Calculated properties

1. low-cristobalite SiO2(101) (single-silanol coverage: 4.9 nm⁻²), band of the O-H stretch of hydrogen-bonded OH bonded to Si (one mode per cell) at the reacting site before the step O-HfCl2(OH)* + H2O → O-HfCl(OH)2* + HCl (earlier: HfCl4 binds at O-H and loses Cl as HCl, then H2O replaces the grafted group's Cl with OH, releasing HCl), lateral cell size 1.6 nm²: PBEsol average length of the bonds undergoing the stretching vibration 1.000 angstrom